Calculations on the Mn–H complex (Mn_Ga–H_i) in hexagonal gallium(III) nitride (charge 0, spin 5/2, about C3v symmetry, nucleus: Mn with 1 H at 1.90 Å and 4 N at 2.00 to 2.46 Å, part of the defect and with the most spin) with DFT-HSE06 (remark: transition-metal guests' couplings missed their lab check; the orbital term is left out, and may be large) yield a principal ⁵⁵Mn hyperfine value (smallest in size) of -16.7 MHz, a principal ⁵⁵Mn hyperfine value (middle in size) of -16.7 MHz, a principal ⁵⁵Mn hyperfine value (largest in size) of -32.4 MHz and a core-polarization part of the isotropic ⁵⁵Mn hyperfine coupling of -218 MHz.
With DFT-HSE06, we obtain for a substitutional Mn impurity at the Ti site (Mn_Ti) in rutile titania (charge -1, spin 2, about D2h symmetry, nucleus: Mn with 6 O at 1.94 to 2.09 Å, part of the defect and with the most spin) (remark: transition-metal guests' couplings missed their lab check; the orbital term is left out, and may be large) a principal ⁵⁵Mn hyperfine value (smallest in size) of -67.2 MHz, a principal ⁵⁵Mn hyperfine value (middle in size) of -160 MHz, a principal ⁵⁵Mn hyperfine value (largest in size) of -162 MHz and a core-polarization part of the isotropic ⁵⁵Mn hyperfine coupling of -242 MHz.